Simulation summary

At the transition-state theory on PBEsol with r2SCAN+rVV10's prefactor level, a single silver adatom on iridium (111) subjected to 1.5% in-plane biaxial compression (remark: not checked against measurements; only a scale, as the barrier is under 3 kT) shows an adatom hop rate per path along the easy diffusion direction at 250 °C of 1.2e+11 s⁻¹ and an adatom hop rate per path along the easy diffusion direction at 400 °C of 2.1e+11 s⁻¹.
At the transition-state theory on PBEsol with r2SCAN+rVV10's prefactor level, a single W adatom on a coherently strained Ir bilayer on a substrate of Ru(0001) (remark: not checked against measurements; the added element's arrangement is assumed) shows an adatom hop rate per path along the easy diffusion direction at 25 °C of 4.5 s⁻¹, an adatom hop rate per path along the easy diffusion direction at 100 °C of 1100 s⁻¹, an adatom hop rate per path along the easy diffusion direction at 250 °C of 560000 s⁻¹ and an adatom hop rate per path along the easy diffusion direction at 400 °C of 1.8e+07 s⁻¹.
At the transition-state theory on r2SCAN+rVV10 level, a lone Co adatom on the Mg-alloyed Cu(111) surface, with Mg in 25% of top-layer sites (remark: not checked against measurements; the added element's arrangement is assumed) shows an adatom hop rate per path along the easy diffusion direction at 25 °C of 6.8 s⁻¹, an adatom hop rate per path along the easy diffusion direction at 100 °C of 1600 s⁻¹, an adatom hop rate per path along the easy diffusion direction at 250 °C of 860000 s⁻¹ and an adatom hop rate per path along the easy diffusion direction at 400 °C of 2.8e+07 s⁻¹.
At the transition-state theory on RPBE with r2SCAN+rVV10's prefactor level, a lone Ag atom adsorbed on Ta(110) with both in-plane lattice constants expanded by 3% (remark: not checked against measurements) shows an adatom hop rate per path along the easy diffusion direction at 25 °C of 7.1e+07 s⁻¹, an adatom hop rate per path along the easy diffusion direction at 100 °C of 4.8e+08 s⁻¹, an adatom hop rate per path along the easy diffusion direction at 250 °C of 4.2e+09 s⁻¹ and an adatom hop rate per path along the easy diffusion direction at 400 °C of 1.4e+10 s⁻¹.
According to transition-state theory on PBEsol, a single gold adatom on rhodium (111) subjected to 1.5% in-plane biaxial compression (remark: not checked against measurements) has an adatom hop rate per path along the easy diffusion direction at 25 °C of 7.1e+09 s⁻¹ and an adatom hop rate per path along the easy diffusion direction at 100 °C of 2e+10 s⁻¹.
According to transition-state theory on r2SCAN+rVV10, a lone Ag atom adsorbed on Mo(110) with both in-plane lattice constants expanded by 3% (remark: not checked against measurements) has an adatom hop rate per path along the easy diffusion direction at 25 °C of 3.4e+08 s⁻¹, an adatom hop rate per path along the easy diffusion direction at 100 °C of 1.5e+09 s⁻¹, an adatom hop rate per path along the easy diffusion direction at 250 °C of 8.4e+09 s⁻¹ and an adatom hop rate per path along the easy diffusion direction at 400 °C of 2.2e+10 s⁻¹.